[r²SCAN] Yb2SnF6 [R-3m]: energy of formation = -3.6 eV/atom
[r²SCAN] NaLiMn3S4 [Fmm2]: energy of formation = -1.2 eV/atom